DFT results

crystal & space group & case & theory & formation energy [eV/atom] \\
\hline
ordered WSe1.5Te0.5 & P-6m2 & 9% unlike-species pairs, P3m1 ordering & PET-MAD-S 1.6+D3(BJ) (machine-learned potential) & -0.47 \\